First-principles data

Q: What does r2SCAN ΔSCF on r2SCAN+rVV10 geometries give for a Cl atom (bonded to 3 W of the surface) of the adsorbed product of the step TiCl4 → TiCl3* + Cl* on clean (110) surface of tungsten (coverage = 0.88/nm2) (remark: not checked against measurements; the product may have lower forms)?
A: The Cl 2p3/2 binding energy shift relative to Cl bonded to Ti in gas-phase TiCl₄ (work function of the adsorbate-free surface added) is -1.54 eV, the Cl 2p3/2 BE shift, initial-state part (adsorbate-free surface WF added, reference: Cl bonded to Ti in gas-phase TiCl₄) is 1.19 eV and the electronic relaxation part of the work-function-corrected chlorine 2p3/2 XPS shift vs. Cl attached to Ti in TiCl₄ vapour (Φ of the adsorbate-free surface added) is -2.73 eV.